Simulation summary

At the PBE level, a W dopant on a Hf site (W<sub>Hf</sub>) in Zr<sub>2</sub>HfCN<sub>2</sub> (I4mm, #107) (1 of 5 replaced) shows a ΔE<sub>sub</sub> of 3.46 eV.
According to PBE, a neutral H interstitial in Ge2SiC3 (Cm) (36-atom cell) has a calculated gap between the highest occupied and lowest unoccupied levels of 0.000 eV.
According to PBE+D3, ZnSnO3 (C2/m) has a mean atomic volume of 13.2 Å³ per atom.
At the PBE level, the diamond-cubic Ge (110) surface (Fd-3m, #227) (hydrogen-terminated film, 8.0 Å thick) shows an E<sub>vac</sub> − E<sub>CBM</sub> of 3.69 eV.
At the PBE level, TaMo2 (Fmmm) shows a density of states N(E) averaged over approximately E<sub>F</sub> ± 0.2 eV of 0.534 states/eV per atom and a mean carrier speed at the Fermi energy of 7.292 10⁵ m/s.
At the PBE level, LiNa<sub>3</sub>C<sub>4</sub> (Pmm2, #25) shows a formation energy of 0.14 eV/atom.
According to PBE, Pb substituting for Al (next to 2 Cu and 2 Ru) in RuCu2Al6 (Cmmm) (8.33% Pb) has a density of states N(E) averaged over approximately E<sub>F</sub> ± 0.4 eV of 0.461 states/eV per atom.
At the r2SCAN level, a neutral N vacancy defect (Vac<sub>N</sub>) (site 4 of 4) in InSc<sub>5</sub>N<sub>6</sub> (Cmmm, #65) (24-site supercell) shows a calculated largest eigenvalue gap in the neighborhood of the Fermi level of 0.410 eV and a calculated gap between the highest occupied and lowest unoccupied levels of 0.000 eV.
According to WC, MnI2 (P-3m1) (remark: not the ground state) has a highest spin moment of any atom of 4.478 μ_B. In experiments on MnI2 (P-3m1), the ordered moment is 4.6 μB (hexagonal, for Mn, neutron diffraction).
According to HSE06, a film, in (100) orientation, of TiHfO<sub>4</sub> (~8 Å thick) has a calculated energy band gap of 4.64 eV.
At the PBE level, PbCdHgSn2S5 (I4mm) shows a formation energy of -0.37 eV/atom.
At the PET-MAD-S 1.6 (machine-learned potential) level, the (110) surface of rock-salt PbSe (Fm-3m) (10.7 Å film) shows a surface energy σ of 0.48 J m⁻².
At the PBEsol level, the Al<sub>3</sub>CuHf<sub>2</sub> (010) surface (Cm, #8) (6.4 Å thick) shows a surface energy σ of 1.89 J m⁻².
At the RPBE level, a sheet of AlNbN2Br2 (Pm) (1 layer) (remark: doubtful) shows an E<sub>vac</sub> − E<sub>CBM</sub> of 4.42 eV.
At the PBE level, a (010) film of Ta2O5 (about 13 Å thick) shows an a-axis lattice constant of 3.871 angstrom, a unit cell dimension b of 3.891 angstrom, an average nearest-neighbor distance of 1.943 angstrom and a distance between the outermost atomic planes of 11.11 angstrom.
According to PBE+D3(BJ), TiZrHf<sub>2</sub>Te<sub>8</sub> (P2/m, #10) has a ρ of 7.638 g/cm³, an average nearest-neighbor distance of 2.828 angstrom, an a-axis lattice constant of 6.655 angstrom, a unit cell dimension b of 3.831 angstrom, a lattice parameter c of 12.94 angstrom and a conventional unit cell angle β of 90.16 °.
At the PBE+D3(BJ) level, WMoS<sub>3</sub>Se (P3m1, #156) shows a calculated largest eigenvalue gap in the neighborhood of the Fermi level of 0.733 eV and a calculated gap between the highest occupied and lowest unoccupied levels of 0.733 eV.
At the PBE0@PBE level, the AlCaLiF<sub>6</sub> (11-20) surface (P312, #149) (7.5 Å thick) shows a calculated E<sub>g</sub>^dir of 9.188 eV. When bulk AlCaLiF6 (P-31c) is measured, the optical gap is 10.7 eV (optical absorption edge).
According to PBE, GeSnO<sub>4</sub> (Cmmm, #65) has a mean atomic volume of 11.2 Å³ per atom.
According to PBE, the (11-20) surface of Ga3Al2Sb5 (R3m) (8.8 Å film) has an average nearest-neighbor distance of 2.683 angstrom, a film thickness (nucleus to nucleus) of 7.232 angstrom and a shortest nearest-neighbor distance of 2.669 angstrom.
According to PBEsol, the TiSe (10-10) surface (P6<sub>3</sub>/mmc, #194) (8.7 Å thick) has a density of states N(E) averaged over approximately E<sub>F</sub> ± 0.2 eV of 1.183 states/eV per atom.
According to PBE0@PBE, the CdPbSSe (11-20) surface (R3m, #160) (10.6 Å thick) has a calculated energy band gap of 3.04 eV.
According to r2SCAN, the (10-10) surface of C14 TaCo2 (P63/mmc) (8.1 Å film) has an electron work function of 4.33 eV.
According to r²SCAN+SOC, a Ga dopant on a Si site (Ga<sub>Si</sub>) in Co<sub>4</sub>SiGe<sub>3</sub> (R3, #146) (1 of 4 replaced) (remark: doubtful: it includes the strain energy of another functional's geometry) has a ΔE<sub>sub</sub> of 0.40 eV.